First-principles data

* Eu3SiO (Pnma): DFT-PBE largest local moment 6.60 μB, volume magnetization μ0M 2.07 T, unsigned degree of spin polarisation at EF 100 %, lowest energy among non-FM spin configurations, referenced to FM 50 meV per magnetic atom
* LiAg2F6 (Pc): DFT-r2SCAN largest local moment 0.41 μB, volume magnetization μ0M 0.00 T, lowest energy among non-FM spin configurations, referenced to FM -2.5 meV per magnetic atom